GGA-PBEsol gives a (001) film of Ti5Ru6As (about 13 Å thick (on the ordered crystal's own axes), with V for the outermost Ti) an E_vac − EF of 4.86 eV.
LDA predicts that the (100) face of BaMg5Ga2 [Immm] (11.2 Å film) has an E_vac − EF of 3.49 eV.
HSE predicts that the (100) surface of YZrAs [P4/nmm] (6.1 Å film) has an E_vac − EF of 3.62 eV.
HISS predicts that the (110) face of Sc2RuNi [Fm-3m] (8.9 Å film) has an E_vac − EF of 3.91 eV.